Crystal, Case, Functional, Remark, "Removal energy (at the easiest site found, with any ligands taken from the surface) [eV]"
H-terminated Si(111) (one H per top Si atom) with 5.2 H per nm² replaced by I, "removal of one surface atom as SiI(g), 1.15 nm^2 surface supercell", r²SCAN+rVV10, not checked against measurements; an upper bound, 6.18
"Si0.5Ge0.5(100)-2×1 with one H per dimer atom, post-adsorption of 0.8 HF/nm²", "removal of one surface atom as GeH2(g), 1.23 nm^2 surface supercell", HSE06//r²SCAN+rVV10, "not checked against measurements; a rebuilt layer, which a real surface needn't reach; an upper bound; one random arrangement of the alloy", 3.86